r²SCAN ΔSCF on HSE06 geometries predicts that a Ge atom (bonded to 3 Si at 2.39 to 2.47 Å; 2.1 Å from the defect's centre; 7.4 Å into the Si0.75Ge0.25 from the interface) at a Ge vacancy (charge -1; spin moment 1 μB; 6.3 Å into the Si0.75Ge0.25 from the interface) in a stack of SiO2 on Si0.75Ge0.25(001) biaxially strained to the Si lattice constant (remark: atoms' shifts narrowly missed their lab check; one small model of the interface; the alloy is an ordered stand-in; the mean of any spin-split line) has a Ge 2p binding energy shift referenced to the average in the interior of defect-free Si0.75Ge0.25 of -0.85 eV.

PBEsol ΔSCF on HSE06 geometries gives a Ge atom (bonded to 3 Ge at 2.47 to 2.49 Å; 0.0 Å from the defect's centre; 1.3 Å into the Ge from the interface) at a Ge dangling bond (backed by three Ge) (charge -1; 1.3 Å into the Ge from the interface) in a stack of GeO2 layer on the (001) surface of germanium (remark: atoms' shifts narrowly missed their lab check; one small model of the interface) a change in the same atom's Ge 2p binding energy on introducing the defect of -0.94 eV, a Ge 2p core-level shift in the initial-state approximation, with respect to the same atom in the absence of the defect of -0.83 eV and a final-state relaxation contribution to the Ge 2p BE shift vs. the same atom with no defect of -0.11 eV.

HSE06 ΔSCF on r²SCAN geometries predicts that an indium–antimony defect pair (In(Ge)–Sb(Ge)) in germanium (Ge) (at the measured lattice, charge 0, atom: Ge with 3 Ge at 2.42 to 2.43 Å and 1 In at 2.54 Å, 2.5 Å from the defect) (remark: such values missed their lab check; one k-point can split like atoms by about 0.3 eV) has a Ge 2p binding energy shift with respect to the pristine bulk of -0.39 eV.

HSE06 ΔSCF predicts that a Ge atom (bonded to 3 Si at 2.38 to 2.42 Å and 1 Ge at 2.43 Å; 3.8 Å from the defect's centre; 0.7 Å into the Si0.5Ge0.5 from the interface) at a Ge vacancy (charge -1; spin moment 1 μB; 3.5 Å into the Si0.5Ge0.5 from the interface) in a stack of pseudomorphic Si0.5Ge0.5 layer on the Si(001) substrate (remark: atoms' shifts narrowly missed their lab check; one small model of the interface; the mean of any spin-split line) has a change in the same atom's Ge 2p binding energy on introducing the defect of -0.33 eV.